Q: What does DD-PBE0 on HSE06 geometries give for the N_Ga defect in wurtzite gallium nitride (P63mc) (charge -1, spin 1/2, about Cs symmetry, nucleus: Ga with 4 N at 1.93 to 2.14 Å, 3.08 Å from the atom with the most spin, mean of 2 alike) (remark: the isotropic part lacks core polarization)?
A: The isotropic hyperfine parameter a(⁶⁹Ga) is 14.7 MHz and the anisotropic part (A∥ − a_iso)/2 of the ⁶⁹Ga hyperfine interaction is 1.65 MHz.

Task: estimate the r²SCAN on HSE06 geometries result for the Cr_Ga defect in monoclinic gallium oxide (charge +1, spin 1, on the Ga site with 6 O at a mean 2.00 Å, about Cs symmetry, nucleus: Ga with 4 O at 1.82 to 1.89 Å, 3.32 Å from the atom with the most spin, mean of 2 alike) (remark: the isotropic part lacks core polarization; in a test radical the isotropic part was over 25% off the all-electron value).
Answer: isotropic hyperfine parameter a(⁶⁹Ga) 22.1 MHz and anisotropic part (A∥ − a_iso)/2 of the ⁶⁹Ga hyperfine interaction 1.35 MHz

Task: estimate the DD-PBE0 on HSE06 geometries result for the Os_Ga defect in IGZO (InGaZnO4) (P2/m) (Ga and Zn ordered in rows, charge +3, spin 1, about Cs symmetry, nucleus: Ga with 4 O at 1.83 to 1.93 Å, 3.28 Å from the atom with the most spin) (remark: the isotropic part lacks core polarization).
Answer: isotropic hyperfine parameter a(⁶⁹Ga) 14.9 MHz and anisotropic part (A∥ − a_iso)/2 of the ⁶⁹Ga hyperfine interaction 1.59 MHz